First-principles data

## Ge44Se36S20 glass
r2SCAN with HSE06's shift results
remark: a learned potential made the glass
n(1550 nm): 2.871

## Sb13Te76Se11 glass
r2SCAN with HSE06's shift results
remark: a learned potential made the glass
n(1550 nm): 4.733

## As27Si23Se50 glass
r2SCAN with HSE06's shift results
remark: a learned potential made the glass
n(1550 nm): 2.459

## As31Se40Te29 glass
r2SCAN with HSE06's shift results
remark: a learned potential made the glass
n(1550 nm): 3.425

## amorphous Sn6Se94
r2SCAN with HSE06's shift results
remark: a learned potential made the glass
n(1550 nm): 2.643

## amorphous Sb8Te82Se10
r2SCAN with HSE06's shift results
remark: a learned potential made the glass
n(1550 nm): 4.848

## P8Se92 glass
r2SCAN with HSE06's shift results
remark: a learned potential made the glass
n(1550 nm): 2.651

## In14Sn8Se78 glass
r2SCAN with HSE06's shift results
remark: a learned potential made the glass
n(1550 nm): 2.921

## Ge21Se42S37 glass
r2SCAN with HSE06's shift results
remark: a learned potential made the glass
n(1550 nm): 2.244

## amorphous Ge29Sb7Te64
r2SCAN with HSE06's shift results
remark: a learned potential made the glass
n(1550 nm): 4.524

## Ge20Ag6Te74 glass
r2SCAN with HSE06's shift results
remark: a learned potential made the glass
n(1550 nm): 4.860

## In16Te84 glass
r2SCAN with HSE06's shift results
remark: a learned potential made the glass
n(1550 nm): 4.602

## Ge19As17S33Se31 glass
r2SCAN with HSE06's shift results
remark: a learned potential made the glass
n(1550 nm): 2.383

## Ge10S74Te11Se5 glass
r2SCAN with HSE06's shift results
remark: a learned potential made the glass
n(1550 nm): 2.367

## amorphous Ge21In5Se74
r2SCAN with HSE06's shift results
remark: a learned potential made the glass
n(1550 nm): 2.520

## Ge21In20P12Se47 glass
r2SCAN with HSE06's shift results
remark: a learned potential made the glass
n(1550 nm): 3.319

## Ge38Sb13Te30S19 glass
r2SCAN with HSE06's shift results
remark: a learned potential made the glass
n(1550 nm): 4.375

## Ge46Sb22Se17Te15 glass
r2SCAN with HSE06's shift results
remark: a learned potential made the glass
n(1550 nm): 4.966

## amorphous Sb34Ge15Se51
r2SCAN with HSE06's shift results
remark: a learned potential made the glass
n(1550 nm): 3.499

## Ge26Si25Ag12Se37 glass
r2SCAN with HSE06's shift results
remark: a learned potential made the glass
n(1550 nm): 4.011

## Ge7Sb6Te80Se7 glass
r2SCAN with HSE06's shift results
remark: a learned potential made the glass
n(1550 nm): 4.628

## amorphous As45S55
r2SCAN with HSE06's shift results
remark: a learned potential made the glass
n(1550 nm): 2.541

## As18Ge11S42Se29 glass
r2SCAN with HSE06's shift results
remark: a learned potential made the glass
n(1550 nm): 2.358

## Si16Te84 glass
r2SCAN with HSE06's shift results
remark: a learned potential made the glass
n(1550 nm): 4.137